formula; symmetry; method; remark; result
BiRhTeO6; P-31c; r2SCAN + spin-orbit coupling; The undoped crystal's own electrons and holes change the coefficient by 10 μV/K or more up to 10¹⁸ per cm³ at 900 K, and the second set's often at heavier doping and lower temperature too. Those values hang on the gap, and on giving electrons and holes the same relaxation time. r2SCAN usually makes a gap too narrow. HSE06 gives these bands a gap of 2.36 eV; "a-axis electrical conductivity per relaxation time σ/τ of the undoped material at 600 K 9.2e-05 ×10¹⁸ per Ω m s; a-axis electrical conductivity per relaxation time σ/τ of the undoped material at 900 K 0.0079 ×10¹⁸ per Ω m s; undoped electrical conductivity over relaxation time along the c axis at 600 K 0.00014 ×10¹⁸ per Ω m s; undoped electrical conductivity over relaxation time along the c axis at 900 K 0.012 ×10¹⁸ per Ω m s"
defect chalcopyrite cadmium gallium sulfide; I-4, no. 82; r²SCAN; signs depend on the cell's orientation; "r41 -3.13 pm/V; r63 -2.72 pm/V; r13 0.43 pm/V; r51 0.39 pm/V"